- *CCCCHO → *CCCCO + *H over Mo(110): harmonic transition-state theory on RPBE//rev-vdW-DF2 log10 k_fwd (s⁻¹) at 200 °C 2.6, log10 k_fwd (s⁻¹) at 300 °C 4.6, log10 k_fwd (s⁻¹) at 400 °C 5.9, log10(k_rev/s⁻¹) at 300 °C, per site at unit coverages 5.1
- Si, Hf_{i} defect, charge 0, spin 1, about C3v symmetry, nucleus: Si with 4 Si at 2.33 to 2.48 Å and 1 Hf at 2.82 Å, 2.82 Å from the atom with the most spin, mean of 3 alike: HSE06 (remark: the ground state is unsure; sensitive to the k-mesh; the isotropic part lacks core polarization) smallest-magnitude principal value of the ²⁹Si hyperfine tensor -1.88 MHz, ²⁹Si principal hyperfine coupling constant (intermediate in magnitude) 4.12 MHz, largest-magnitude principal component of A(²⁹Si) 4.97 MHz
- gaseous GaMe2(nBu), name: butyldimethylgallium: ωB97X-D3(BJ) Hirshfeld charge q(Ga) 0.47 e, Hirshfeld charge on each CH3 ligand -0.18 e, Hirshfeld charge on the butyl ligand -0.11 e
- tetragonal Zr2Ni2Sn in P4/mbm, after r2SCAN structural relaxation: r2SCAN + Boltzmann transport with a constant relaxation time (remark: this method missed its lab check on Hall coefficients for a constant mean free path; the mean Hall coefficient's sign depends on the scattering that is assumed; so anisotropic that a polycrystal's value can lie far from the mean) weak-field ordinary Hall coefficient at 295 K with the magnetic field along the a axis 1.01 ×10⁻¹⁰ m³/C, ordinary Hall coefficient R_0 in the low-field limit (T = 295 K, H ∥ c, negative for electrons) -4.31 ×10⁻¹⁰ m³/C, 295 K ordinary Hall coeff. (low field, avg. over directions, − for electrons, + for holes) -0.762 ×10⁻¹⁰ m³/C